Calculated properties

Compound, Space group, Functional, Cell volume per atom [Å³ per atom]
AuAgIn8, C222, MACE-MPA-0 (machine-learned potential), 26
Li2AuPtCd4, R3m, PBE, 18